{"compound": "(11-20)-oriented CrInO2 surface", "space_group": "R-3m, no. 166", "system": "4.5 Å thin film", "method": "hybrid DFT (HSE06)", "magnetization M [Bohr magnetons per atom]": 0.8}
{"compound": "(11-20)-oriented CoCuNi2 surface", "space_group": "R-3m, no. 166", "system": "3.7 Å thin film", "method": "DFT-PBEsol", "magnetization M [Bohr magnetons per atom]": 0.8}
{"compound": "(10-10)-oriented Sc2TiZn6 surface", "space_group": "P6/mmm, no. 191", "system": "19.2 Å thin film", "method": "DFT (r2SCAN)", "magnetization M [Bohr magnetons per atom]": 0.2}
{"compound": "(110)-oriented CuGaHfSc surface", "space_group": "F-43m, no. 216", "system": "6.9 Å thin film", "method": "DFT-PBEsol", "magnetization M [Bohr magnetons per atom]": 0.0}
{"compound": "Co2Pt", "space_group": "C2/m, no. 12", "method": "DFT-PBEsol", "magnetization M [Bohr magnetons per atom]": 1.3}
{"compound": "(110)-oriented HHoO surface", "space_group": "F-43m, no. 216", "system": "9.2 Å thin film", "method": "DFT-PBEsol", "magnetization M [Bohr magnetons per atom]": 1.3}
{"compound": "Pt3S4Se4V", "space_group": "Pm, no. 6", "system": "freestanding sheet, 1-layer", "method": "r2SCAN+D3(BJ)", "magnetization M [Bohr magnetons per atom]": 0.1}
{"compound": "(100)-oriented Co7IrNi2 surface", "space_group": "C2/m, no. 12", "system": "12.5 Å thin film", "method": "hybrid DFT (HSE06)", "magnetization M [Bohr magnetons per atom]": 1.6}
{"compound": "As2Co2FeMn", "space_group": "Pmc21, no. 26", "method": "r2SCAN+rVV10", "magnetization M [Bohr magnetons per atom]": 1.2}
{"compound": "(100)-oriented Hf2O8TiW surface", "space_group": "Cmm2, no. 35", "system": "10.0 Å thin film", "method": "hybrid DFT (HSE06)", "magnetization M [Bohr magnetons per atom]": 0.2}
{"compound": "(001)-oriented CuNi2 surface", "space_group": "I41/amd, no. 141", "system": "5.2 Å thin film", "method": "HISS", "remark": "doubtful", "magnetization M [Bohr magnetons per atom]": 0.6}
{"compound": "MgNi5", "system": "(010)-oriented film, thickness of about 11 Å, with substitution of the outermost Ni by Pt", "method": "hybrid DFT (HSE06)", "magnetization M [Bohr magnetons per atom]": 0.4}